Q: What does RPBE//rev-vdW-DF2 give for the reaction Al(C2H5)Cl2* → Al(C2H5)Cl* + Cl* on Al-terminated NiAl(100)?
A: The activation barrier from the adsorbed reactant is 0.21 eV and the energy of the transition state relative to the gas-phase reactant is -1.48 eV.

Q: What does r2SCAN+rVV10//rev-vdW-DF2 give for the reaction SiH3Cl* → SiH2Cl* + H* on Ni/Si-terminated NiSi(111) precovered with 1.9 acac per nm² (1.54 nm² cell, acac: acetylacetonate) (remark: the same calculation in rev-vdW-DF2 missed its lab check on clean surfaces' barriers; getting through the layer probably has a higher barrier; the top lies below the separated reactants or products)?
A: The activation barrier from the adsorbed reactant is -0.02 eV, the reverse activation barrier from the separately adsorbed products is 1.15 eV and the energy of the transition state relative to the gas-phase reactant is -0.52 eV.

Task: estimate the RPBE//rev-vdW-DF2 result for HCOOH* → COOH* + H* on Mo(321) precovered with 1.2 C6H6/nm² (in-plane cell area 1.67 nm²).
Answer: activation barrier from the adsorbed reactant 0.44 eV and reverse activation barrier from the separately adsorbed products 0.90 eV

Q: What does r2SCAN+rVV10//rev-vdW-DF2 give for the reaction SiH3CH3* → CH3* + SiH3* on the Co/Si termination of CoSi(100) precovered by PF3 at 4.3 per nm² (in-plane cell area 1.17 nm²) (remark: the same calculation in rev-vdW-DF2 missed its lab check on clean surfaces' barriers; the slab's lower magnetic state isn't used)?
A: The activation barrier from the adsorbed reactant is 1.31 eV, the reverse activation barrier from the separately adsorbed products is 1.44 eV and the energy of the transition state relative to the gas-phase reactant is 0.00 eV.

Q: What does r2SCAN+rVV10//rev-vdW-DF2 give for the reaction HCOOH* → HCO* + OH* on Ru(10-15) precovered with 2.4 Me-amd per nm² (1.69 nm² cell, Me-amd: N,N'-dimethylacetamidinate) (remark: the same calculation in rev-vdW-DF2 missed its lab check on clean surfaces' barriers)?
A: The activation barrier from the adsorbed reactant is 0.13 eV.

Task: estimate the optB88-vdW//rev-vdW-DF2 result for the loss of one F atom from adsorbed SiF3 to the Rh(100) surface, leaving SiF2* and F* (remark: the same calculation in rev-vdW-DF2 missed its lab check).
Answer: activation barrier from the adsorbed reactant 1.16 eV

Q: What does RPBE//rev-vdW-DF2 give for H2(ads) → 2 H(ads) on the Ir(211) surface with a preadsorbed MeCp coverage of 2.2 nm⁻² (in-plane cell area 1.82 nm²) (remark: it may split as it lands; the barrier may be too high, as the path starts above the reactants' lowest state; the saddle is mainly another motion than the bond's breaking)?
A: The activation barrier from the adsorbed reactant is 0.86 eV.

Task: estimate the optB88-vdW//rev-vdW-DF2 result for the reaction TiCp2* → Ti(cyclo[CCHCHCHCH])(Cp)* + H* on Si/Ti-terminated C54-TiSi2(131) (axes a < b < c) (remark: the same calculation in rev-vdW-DF2 missed its lab check; an adsorbate's ring lies on the surface, and has nearly left its metal).
Answer: activation barrier from the adsorbed reactant 0.93 eV

Q: What does optB88-vdW//rev-vdW-DF2 give for the reaction Pt(CH2)(CH3)2(Cp)* → Pt(CH3)2(Cp)* + CH2* on Pt(111) (remark: the same calculation in rev-vdW-DF2 missed its lab check; an adsorbate's ring lies on the surface, and has nearly left its metal)?
A: The activation barrier from the adsorbed reactant is 0.30 eV.

Task: estimate the optB88-vdW//rev-vdW-DF2 result for the reaction Cu(hfac)(cod)* → Cu(cyclo[CCH2CH2CHCHCH2CH2CH])(hfac)* + H* on Al-terminated θ-CuAl2(001) precovered with 1.6 hfac per nm² (1.83 nm² cell, cod: 1,5-cyclooctadiene, hfac: hexafluoroacetylacetonate) (remark: the same calculation in rev-vdW-DF2 missed its lab check on clean surfaces' barriers; the surface itself rearranges; the layer rearranges into a higher form than its reference, and a lower one may exist; an adsorbed state may be short-lived; it may split as it lands; the barrier may be far too high, as the path may not begin at the reactant's lowest pose).
Answer: activation barrier from the adsorbed reactant 1.60 eV

Q: What does rev-vdW-DF2 give for the loss of one H atom from adsorbed CH3CCH to the Al/Ru-terminated RuAl(110) surface, leaving CH2CCH* and H* (remark: this method missed its lab check)?
A: The activation barrier from the adsorbed reactant is 0.88 eV and the energy of the transition state relative to the gas-phase reactant is -2.17 eV.

Task: estimate the optB88-vdW//rev-vdW-DF2 result for the decomposition of adsorbed AlH to Al and H adatoms over aluminum-terminated Ni2Al3(10-11) (remark: the same calculation in rev-vdW-DF2 missed its lab check).
Answer: activation barrier from the adsorbed reactant 0.50 eV

Task: estimate the rev-vdW-DF2 result for the reaction Hf(NH3)Cp2* → Hf(NH2)Cp2* + H* on Hf/N-terminated HfN(100) (remark: this method missed its lab check; the barrier may be far too high, as the path may not begin at the reactant's lowest pose; DFT didn't follow the whole path).
Answer: activation barrier from the adsorbed reactant 1.24 eV

Task: estimate the rev-vdW-DF2 result for the reaction Rh(CH2CHCH2)* → Rh* + CH2CHCH2* on Al/Rh-terminated RhAl(110) precovered with 3.0 Cl per nm² (in-plane cell area 1.01 nm²) (remark: this method missed its lab check on clean surfaces' barriers; the layer rearranges into a higher form than its reference, and a lower one may exist; DFT didn't follow the whole path).
Answer: activation barrier from the adsorbed reactant 1.04 eV

Q: What does optB88-vdW//rev-vdW-DF2 give for the CH3N* → CH3* + N* step on a η2-CuAl(001) slab with Al/Cu termination, Miller indices referred to axes b < c < a (remark: the same calculation in rev-vdW-DF2 missed its lab check)?
A: The activation barrier from the adsorbed reactant is 1.92 eV.

Task: estimate the rev-vdW-DF2 result for the bond-breaking step CHCHCHC* → CHCHC* + CH* on the Mo/Si-terminated (110) slab of tetragonal MoSi2 (remark: this method missed its lab check).
Answer: activation barrier from the adsorbed reactant 1.37 eV